Calculated properties

r²SCAN+rVV10 gives a substrate-free ZrO2 film 8 cation layers thick, cut parallel to the (110) plane of the monoclinic P21/c crystal (at -1.5% biaxial strain, bare) (remark: the same calculation in HSE06 missed its lab check; the k-mesh can miss a band edge) a mean bulk-based ionization potential (IP) of the top and bottom surfaces of 6.19 eV.
one-shot HSE06 on r²SCAN+rVV10 orbitals and geometries gives a substrate-free ZrO2 film 6 cation layers thick, cut parallel to the (-111) plane of the monoclinic P21/c crystal (bare, doped with 2 La for Zr and 1 O vacancy per 44 Å² cell, dopants in the second cation layer) (remark: not checked against measurements; the k-mesh can miss a band edge) an ionization energy (IE) on the side nearer the dopant atoms of 6.86 eV, an energy from the valence band maximum to the vacuum level at the far face of 7.59 eV, a χ (dopant-side surface) of 2.22 eV, an electron affinity (E_vac − EC), far face of 2.95 eV and a theoretical electronic band gap (counting any surface states) of 4.65 eV.